First-principles data

compound & symmetry & case & method & remark & calculated band gap [eV] \\
\hline
Mo3Rh & P6_3/mmc & - & AM05 & - & 0.0 \\
Ti2Pb & Cmcm & - & r2SCAN & - & 0.0 \\
Hf2MnFeRu4 & I4/mmm & - & r2SCAN & - & 0.0 \\
CrFeF6 & R-3 & - & r²SCAN+SOC & not the ground state & 1.1 \\
TaOs2In & Fm-3m & - & r2SCAN & - & 0.0 \\
W4Te5Se3 & Cm & - & HSE06 & - & 1.3 \\
LaRu2B2 & Fddd & - & HSE06 & - & 0.0 \\
Cd4SSe2Te & I-42m & same cell size and shape as Hg4SSe2Te & HLE17 & - & 1.4 \\
Rb2HOBr & P2_1/m & - & DSH & - & 7.6 \\
ScAs3Te6 & R3m & - & r²SCAN+D3(BJ) & - & 0.6 \\
Lu5ScWO12 & P1 & same cell size and shape as YLu5WO12 & PBEsol & - & 2.9 \\
BaZn2BiP & F222 & - & HSEsol & - & 0.0 \\